Calculated properties

According to PBEsol on rescaled r2SCAN geometries, cleavage through a sheet of Co on Mo sites in the (001) plane of tetragonal MoSi2 (No. 139) (C11b, Co areal density 2.44 atoms/nm², i.e. 1 per 4 primitive cells of the cleavage plane, no net charge, cleavage between layers separated by 1.33 Å, symmetric Si termination) (remark: not checked against measurements) has a change in the relaxed work of separation per Co atom (its segregation energy from the crystal to the new surface, negative if it embrittles) of -1.70 eV, a relative change in the relaxed work of separation (from the pure crystal's) of -12.7 % and a relaxed work of separation (both faces together) of 4.61 J/m².